Simulation summary

HSE predicts that Hf1 Lu4 N6 Zr1 (C2/m, No. 12) has a cell volume per atom of 13 Å3/atom.